DFT results

Task: estimate the r²SCAN result for Li₃YAs₂ (P3̄m1).
Answer: bulk modulus 58 GPa

Task: estimate the r2SCAN+U result for Ca₂Cu₃O₅ (Cmmm).
Answer: bulk modulus 127 GPa

Q: What does r²SCAN give for Zr₄NiZn (I422)?
A: The bulk modulus is 114 GPa.

Task: estimate the r²SCAN result for Cu₂ZnGeTe₂S₂ (C2).
Answer: bulk modulus 66 GPa

Q: What does r²SCAN give for Cu₂Te₂Se (P1̄)?
A: The bulk modulus is 37 GPa.

Q: What does r2SCAN+rVV10 give for Cs2SnSb2S6 (P-3)?
A: The bulk modulus is 31 GPa.

Task: estimate the r²SCAN result for rock-salt scandium monophosphide (Fm3̄m).
Answer: bulk modulus 103 GPa

Task: estimate the r2SCAN+U result for Ag₃V₂O₈ (P1̄).
Answer: bulk modulus 72 GPa

Q: What does r2SCAN+rVV10 give for Sr₂Al₂O₅ (Ima2)?
A: The bulk modulus is 143 GPa.

Task: estimate the r²SCAN result for MgCu₄In (F4̄3m).
Answer: bulk modulus 114 GPa

Q: What does r²SCAN give for MgB₉N (R3̄m)?
A: The bulk modulus is 216 GPa.

Q: What does r²SCAN give for K₂CuTaSe₄ (Fddd)?
A: The bulk modulus is 20 GPa.

Task: estimate the r2SCAN+U result for ilmenite-type MnSnO3 (R-3).
Answer: bulk modulus 159 GPa
Experiment gives MnSnO3 (perovskite, Pnma) a bulk modulus of 196 GPa (high-pressure phase, extrapolated to zero pressure, diamond-anvil powder XRD).

Task: estimate the r²SCAN result for DyRh2Si2 (P4/nmm).
Answer: bulk modulus 171 GPa

Task: estimate the r²SCAN result for Sc₂GeSe (I4₁/amd).
Answer: bulk modulus 82 GPa

Q: What does r2SCAN+rVV10 give for MgCdSi2P4 (I-4)?
A: The bulk modulus is 83 GPa.